Sc4RhPd3 intermetallic in P4/mmm, (110) surface plane, film thickness 9.1 Å by r²SCAN -> DOS near E_F (about ±0.2 eV) 0.568 states/eV per atom
AlB2-type YSi2 by HSE06 -> DOS near E_F (about ±0.2 eV) 0.528 states/eV per atom, avg. Fermi velocity v_F 8.054 10⁵ m/s
(010) La6SbTe3S2 surface in C2/m, film thickness 13.0 Å by BEEF-vdW -> DOS near E_F (about ±0.2 eV) 0.794 states/eV per atom
MgPdGa intermetallic in P-62m by vdW-DF-cx -> DOS near E_F (about ±0.2 eV) 0.342 states/eV per atom
Zr2ZnSi in Amm2, (010) surface, 5.7 Å film by r²SCAN -> DOS near E_F (about ±0.2 eV) 0.942 states/eV per atom
palladium nickel telluride (PdNiTe) in Pnma, (010) surface plane, film thickness 9.4 Å by TM -> DOS near E_F (about ±0.2 eV) 0.611 states/eV per atom
MgPtIn intermetallic in I4mm by r²SCAN+SOC -> DOS near E_F (about ±0.2 eV) 0.285 states/eV per atom, avg. Fermi velocity v_F 8.683 10⁵ m/s
YIrSi3 in I4mm, (100) surface, 4.2 Å film by MS-PBEl -> DOS near E_F (about ±0.2 eV) 0.568 states/eV per atom
zirconium titanium niobium nitride (ZrTiNbN3) in C2/c, (010) surface plane, film thickness 4.7 Å by HSE06 -> DOS near E_F (about ±0.2 eV) 0.452 states/eV per atom
Pd2AuBi in Fm-3m, (110) surface, 7.0 Å film by PBEsol -> DOS near E_F (about ±0.2 eV) 0.403 states/eV per atom
MgSc5Ni4 intermetallic in P4/mmm, (110) surface plane, film thickness 4.5 Å by PBEsol -> DOS near E_F (about ±0.2 eV) 0.887 states/eV per atom
Hf3Mn2Pd intermetallic in P4/mmm, (110) surface plane, film thickness 6.7 Å by r²SCAN+rVV10 -> DOS near E_F (about ±0.2 eV) 0.855 states/eV per atom, degree of spin polarisation around E_F -47.52 %, maximum local spin moment 3.234 μB
(010) CuGe3As4 surface in Pmn21, film thickness 13.3 Å by PBEsol -> DOS near E_F (about ±0.2 eV) 0.358 states/eV per atom
Hf3Ni2Zn9 in Immm, (010) surface, 9.1 Å film by mBEEF -> DOS near E_F (about ±0.2 eV) 0.592 states/eV per atom
hafnium zirconium cobalt arsenide (HfZrCoAs), (100)-oriented film, ~10 Å thick, indexed on the ordered crystal's axes by optPBE-vdW -> DOS near E_F (about ±0.2 eV) 0.772 states/eV per atom
MnFe in P-3m1, (10-10) surface, 6.3 Å film by PBEsol (remark: doubtful) -> DOS near E_F (about ±0.2 eV) 1.469 states/eV per atom, degree of spin polarisation around E_F 4.20 %, maximum local spin moment 1.760 μB